First-principles data

21R-SiC (R3m) was studied in PET-OMAD-S (machine-learned potential), where its energy relative to the P63mc (form 1) phase equals -0.61 meV per atom.